Compound  Case  Functional  Remark  s-channel spin population in the atom's projector augmented-wave sphere [electrons]  p-electron spin moment of the atom within its PAW sphere [electrons]  d-orbital spin population in the atom's PAW sphere [electrons]
am-InGaZnO₄  Zn atom (neighbours O at 1.93, 1.95, 1.98 and 2.03 Å; H at 1.80 Å; nearest metal Ga at 2.74 Å; 1.8 Å from the defect) at interstitial H (charge 0; as H on metal; nearest metals Zn at 1.8 Å, Ga at 2.5 Å, Ga at 2.6 Å, Ga at 2.8 Å and Zn at 2.9 Å)  r2SCAN  a learned potential made the glass; the structure isn't a minimum in HSE06; this form is never the stable one in HSE06  -0.010  0.002  0.068